DFT results

Compound & System & Method & Remark & Result \\
\hline
Ag segregated to the Σ11 (113)[1-10] symmetric tilt GB in face-centred cubic Rh & substituting for Rh, 8.35 solute atoms per nm² & LAK + Landauer transport & the same calculation in r2SCAN missed its lab check on pure metals' clean boundaries; may not be converged & ΔRA relative to the clean boundary 0.346 fΩ m²; resistance-area product 0.532 fΩ m²; mean electron reflection probability 55.9 %; Landauer conductance per unit cross-sectional area 1.051 ×10¹⁵ S/m² \\
Ru replacing Si at the (101) twin boundary of C54-type TiSi2 & 2.49 solute atoms per nm², with a the shortest axis and c the longest & LAK + Landauer transport & the same calculation in r2SCAN missed its lab check on pure metals' clean boundaries; may not be converged & ΔRA relative to the clean boundary 0.703 fΩ m²; resistance-area product 1.67 fΩ m²; mean electron reflection probability 51.9 %; Landauer conductance per unit cross-sectional area 0.3112 ×10¹⁵ S/m² \\
Si at the Σ17 (530)[001] symmetric tilt grain boundary in bcc W & interstitial, 3.42 solute atoms per nm² & PBEsol with spin–orbit coupling + Landauer transport & the same calculation in r2SCAN missed its lab check on pure metals' clean boundaries; the solute changed the boundary's structure; the functionals differ widely on the added resistance; may not be converged & ΔRA relative to the clean boundary 0.080 fΩ m²; resistance-area product 1.70 fΩ m²; mean electron reflection probability 57.1 %; Landauer conductance per unit cross-sectional area 0.3357 ×10¹⁵ S/m² \\
interstitial C atom at the asymmetric Σ75 interface joining (3 -4 0) and (2 -11 10) faces of fcc Ir grains, 52.2° misorientation & site ranked 2 of 160 from the most stable by a learned potential, 0.9 solute atoms per nm² & PBEsol with spin–orbit coupling + Landauer transport & the same calculation in r2SCAN missed its lab check on pure metals' clean boundaries & ΔRA relative to the clean boundary 0.017 fΩ m²; resistance-area product 0.629 fΩ m²; electron reflection coefficient R (mean), (3 -4 0) side incidence 55.2 %; electron reflection coefficient R (mean), (2 -11 10) side incidence 54.6 %; Landauer conductance per unit cross-sectional area 0.8726 ×10¹⁵ S/m² \\